First-principles data

| compound | symmetry | case | theory | remark | result |
|---|---|---|---|---|---|
| ordered Hf0.5Zr0.5O2 | P-1 | interstitial W, alloy with ordered site occupancies | HSE06 hybrid DFT | a lower state may be missing; this method missed its lab check on levels | 0–0 transition energy for electron capture starting from charge state +4 3.04 eV; Franck–Condon shift for electron capture at charge +4 0.94 eV; mean phonon energy ħω for electron capture at q = +4 67 meV; lower-bound estimate of the Huang–Rhys parameter S for electron trapping in charge state +4 14.1; configuration-coordinate crossing-point barrier for electron capture by the +4 charge state 1.16 eV; peak emission energy E_em for electron capture at charge +4 (if radiative) 2.10 eV |
| ZnTe | F-43m | Ge on Zn's site | r²SCAN+rVV10 with HSE06 band edges | - | 0–0 transition energy for electron capture starting from charge state +1 1.46 eV; Franck–Condon shift for electron capture at charge +1 0.26 eV; mean phonon energy ħω for electron capture at q = +1 18 meV; lower-bound estimate of the Huang–Rhys parameter S for electron trapping in charge state +1 14.7; configuration-coordinate crossing-point barrier for electron capture by the +1 charge state 1.40 eV; 300 K emission peak width (FWHM) for capture of a CBM electron by the +1 charge state 0.28 eV |
| HfO2 | Pca2_1 | interstitial Cu | DD-RSH-CAM | a lower state may be missing; the carriers may be the host's own; this method missed its lab check on levels | 0–0 transition energy for electron capture starting from charge state +2 3.65 eV; Franck–Condon shift for electron capture at charge +2 1.36 eV; mean phonon energy ħω for electron capture at q = +2 69 meV; lower-bound estimate of the Huang–Rhys parameter S for electron trapping in charge state +2 19.8; configuration-coordinate crossing-point barrier for electron capture by the +2 charge state 0.96 eV; peak emission energy E_em for electron capture at charge +2 (if radiative) 2.28 eV |
| ZB GaAs | - | Pt at the Ga position | r²SCAN with HSE06 band edges | - | E_ZPL (hole capture, initial charge -1) 0.76 eV |
| alpha-Si3N4 | - | Zr at the Si position, substitutional on Wyckoff letter c (multiplicity 6), nitrogen coordination number 4, mean neighbour distance 1.74 Å | HSE06 hybrid DFT | - | E_ZPL (hole capture, initial charge -1) 4.93 eV; lattice reorganization energy λ (h⁺ capture, initial q = -1) 0.86 eV; average phonon energy ⟨ħω⟩ for hole trapping at a defect of charge -1 88 meV; lower-bound estimate of the Huang–Rhys parameter S for hole trapping in charge state -1 9.7; ΔE_b (classical, nonradiative hole capture, q = -1) 4.84 eV; PL peak position for radiative hole capture by the -1 charge state 4.07 eV |
| zinc-blende GaP | F-43m | Sb at the Ga position | HSE06 hybrid DFT | - | 0–0 transition energy for electron capture starting from charge state +2 1.22 eV; Franck–Condon shift for electron capture at charge +2 0.32 eV; mean phonon energy ħω for electron capture at q = +2 37 meV; lower-bound estimate of the Huang–Rhys parameter S for electron trapping in charge state +2 8.6; configuration-coordinate crossing-point barrier for electron capture by the +2 charge state 0.63 eV; peak emission energy E_em for electron capture at charge +2 (if radiative) 0.90 eV |
| diamond cubic Si | Fd-3m | Ir on Si's site | DD-RSH-CAM | - | E_ZPL (hole capture, initial charge 0) 0.56 eV |
| α-quartz SiO2 | - | As at the Si position | r²SCAN with HSE06 band edges | a charge may not be stable; this method missed its lab check on levels | E_ZPL (hole capture, initial charge 0) 4.24 eV; lattice reorganization energy λ (h⁺ capture, initial q = 0) 2.49 eV; average phonon energy ⟨ħω⟩ for hole trapping at a defect of charge 0 65 meV; lower-bound estimate of the Huang–Rhys parameter S for hole trapping in charge state 0 38.5; ΔE_b (classical, nonradiative hole capture, q = 0) 0.31 eV; luminescence band width at 300 K for capture of a hole by the defect with charge 0 1.03 eV |
| Te-I | - | substitutional F dopant | HSE06 hybrid DFT | an unsure finite-size correction; a charge may not be stable; this method missed its lab check on levels | 0–0 transition energy for electron capture starting from charge state 0 0.47 eV; Franck–Condon shift for electron capture at charge 0 0.26 eV; mean phonon energy ħω for electron capture at q = 0 11 meV; lower-bound estimate of the Huang–Rhys parameter S for electron trapping in charge state 0 23.4; configuration-coordinate crossing-point barrier for electron capture by the 0 charge state 0.04 eV |
| In3AlAs4 | P-43m | Sb on Al's site, an ordered alloy | HSE06 hybrid DFT | - | E_ZPL (hole capture, initial charge +1) 0.71 eV; lattice reorganization energy λ (h⁺ capture, initial q = +1) 0.22 eV; average phonon energy ⟨ħω⟩ for hole trapping at a defect of charge +1 22 meV; lower-bound estimate of the Huang–Rhys parameter S for hole trapping in charge state +1 10.0; ΔE_b (classical, nonradiative hole capture, q = +1) 0.28 eV; PL peak position for radiative hole capture by the +1 charge state 0.49 eV |
| CuAu-ordered Ga0.5Al0.5As | - | C at the Ga position, alloy with ordered site occupancies | r²SCAN with HSE06 band edges | this method missed its lab check on levels | E_ZPL (hole capture, initial charge 0) 1.13 eV; lattice reorganization energy λ (h⁺ capture, initial q = 0) 0.13 eV; average phonon energy ⟨ħω⟩ for hole trapping at a defect of charge 0 31 meV; lower-bound estimate of the Huang–Rhys parameter S for hole trapping in charge state 0 4.3; ΔE_b (classical, nonradiative hole capture, q = 0) 1.86 eV; luminescence band width at 300 K for capture of a hole by the defect with charge 0 0.21 eV |
| bixbyite In2O3 | - | interstitial Fe | DD-RSH-CAM | a lower state may be missing; this method missed its lab check on levels | E_ZPL (hole capture, initial charge +2) 2.62 eV; lattice reorganization energy λ (h⁺ capture, initial q = +2) 1.50 eV; average phonon energy ⟨ħω⟩ for hole trapping at a defect of charge +2 52 meV; lower-bound estimate of the Huang–Rhys parameter S for hole trapping in charge state +2 28.8; ΔE_b (classical, nonradiative hole capture, q = +2) 0.21 eV; PL peak position for radiative hole capture by the +2 charge state 1.12 eV |
| monoclinic ZrO2 | - | Bi at the Zr position | r²SCAN with HSE06 band edges | this method missed its lab check on levels | 0–0 transition energy for electron capture starting from charge state +1 3.20 eV; Franck–Condon shift for electron capture at charge +1 0.95 eV; mean phonon energy ħω for electron capture at q = +1 77 meV; lower-bound estimate of the Huang–Rhys parameter S for electron trapping in charge state +1 12.4; configuration-coordinate crossing-point barrier for electron capture by the +1 charge state 1.34 eV; 300 K emission peak width (FWHM) for capture of a CBM electron by the +1 charge state 0.67 eV |
| 3R-MoS2 | - | Ge at the Mo position | r²SCAN+rVV10 with HSE06 band edges | - | E_ZPL (hole capture, initial charge -2) 0.79 eV; lattice reorganization energy λ (h⁺ capture, initial q = -2) 0.03 eV; luminescence band width at 300 K for capture of a hole by the defect with charge -2 0.09 eV |
| ordered Sc0.125Al0.875N | Cm | Mg at the Sc position, alloy with ordered site occupancies | HSE06 hybrid DFT | not checked against measurements | 0–0 transition energy for electron capture starting from charge state 0 4.52 eV; Franck–Condon shift for electron capture at charge 0 0.73 eV; mean phonon energy ħω for electron capture at q = 0 74 meV; lower-bound estimate of the Huang–Rhys parameter S for electron trapping in charge state 0 9.9; configuration-coordinate crossing-point barrier for electron capture by the 0 charge state 4.90 eV; peak emission energy E_em for electron capture at charge 0 (if radiative) 3.79 eV |
| zinc-blende InP | - | interstitial Ta | HSE06 hybrid DFT | a lower state may be missing; a charge may not be stable; this method missed its lab check on levels | 0–0 transition energy for electron capture starting from charge state +3 0.78 eV |
| ferroelectric LiNbO3 | - | Ru at the Nb position | HSE06 hybrid DFT | - | E_ZPL (hole capture, initial charge -1) 2.93 eV; lattice reorganization energy λ (h⁺ capture, initial q = -1) 0.91 eV; average phonon energy ⟨ħω⟩ for hole trapping at a defect of charge -1 84 meV; lower-bound estimate of the Huang–Rhys parameter S for hole trapping in charge state -1 10.9; ΔE_b (classical, nonradiative hole capture, q = -1) 1.12 eV; PL peak position for radiative hole capture by the -1 charge state 2.02 eV |
| wurtzite InN | P6_3mc | interstitial Mo | DD-RSH-CAM | an unsure finite-size correction; a lower state may be missing; the guest may have taken a host atom's site; a charge may not be stable; this method missed its lab check on levels | E_ZPL (hole capture, initial charge +5) 0.16 eV; lattice reorganization energy λ (h⁺ capture, initial q = +5) 0.58 eV; average phonon energy ⟨ħω⟩ for hole trapping at a defect of charge +5 81 meV; lower-bound estimate of the Huang–Rhys parameter S for hole trapping in charge state +5 7.2; ΔE_b (classical, nonradiative hole capture, q = +5) 0.08 eV |
| ferroelectric LiTaO3 | R3c | Sb at the Li position | r²SCAN with HSE06 band edges | - | E_ZPL (hole capture, initial charge +2) 2.82 eV; lattice reorganization energy λ (h⁺ capture, initial q = +2) 1.19 eV; average phonon energy ⟨ħω⟩ for hole trapping at a defect of charge +2 57 meV; lower-bound estimate of the Huang–Rhys parameter S for hole trapping in charge state +2 20.9; ΔE_b (classical, nonradiative hole capture, q = +2) 0.55 eV; luminescence band width at 300 K for capture of a hole by the defect with charge +2 0.69 eV |
| wurtzite ZnO | P6_3mc | interstitial Pd | r²SCAN with HSE06 band edges | a lower state may be missing | 0–0 transition energy for electron capture starting from charge state +2 1.60 eV; Franck–Condon shift for electron capture at charge +2 1.38 eV; mean phonon energy ħω for electron capture at q = +2 28 meV; configuration-coordinate crossing-point barrier for electron capture by the +2 charge state 0.01 eV |
| c-BP | - | interstitial W | DD-RSH-CAM | a lower state may be missing; this method missed its lab check on levels | 0–0 transition energy for electron capture starting from charge state +1 1.20 eV |
| alpha-GeSe | Pnma | Ga on Ge's site | HSE06 hybrid DFT | a charge may not be stable; not checked against measurements | 0–0 transition energy for electron capture starting from charge state 0 0.90 eV; Franck–Condon shift for electron capture at charge 0 0.38 eV; mean phonon energy ħω for electron capture at q = 0 20 meV; lower-bound estimate of the Huang–Rhys parameter S for electron trapping in charge state 0 18.4; configuration-coordinate crossing-point barrier for electron capture by the 0 charge state 0.18 eV; peak emission energy E_em for electron capture at charge 0 (if radiative) 0.53 eV |
| cubic Y2O3 | - | Ag at the Y position, Wyckoff 8a site, 6-fold coordinated by O, mean neighbour distance 2.28 Å | DD-RSH-CAM | - | 0–0 transition energy for electron capture starting from charge state -1 3.91 eV; Franck–Condon shift for electron capture at charge -1 1.51 eV; mean phonon energy ħω for electron capture at q = -1 56 meV; lower-bound estimate of the Huang–Rhys parameter S for electron trapping in charge state -1 27.2; configuration-coordinate crossing-point barrier for electron capture by the -1 charge state 0.95 eV; peak emission energy E_em for electron capture at charge -1 (if radiative) 2.39 eV |
| h-BN | P63/mmc | Nb on B's site | r²SCAN+rVV10 with HSE06 band edges | - | E_ZPL (hole capture, initial charge 0) 2.80 eV; lattice reorganization energy λ (h⁺ capture, initial q = 0) 0.41 eV; average phonon energy ⟨ħω⟩ for hole trapping at a defect of charge 0 120 meV; lower-bound estimate of the Huang–Rhys parameter S for hole trapping in charge state 0 3.4; ΔE_b (classical, nonradiative hole capture, q = 0) 3.48 eV; luminescence band width at 300 K for capture of a hole by the defect with charge 0 0.53 eV |